Formula; Space group; Method; Effective mass of electrons [m0]
Al2InGa2P3As2; Cm; PBE; 0.09
GaInSe2; #160; r²SCAN+D4; 0.11
InGaS2; P3m1; PBE+D3(BJ); 0.16
WTiO5; #31; revPBE; 0.83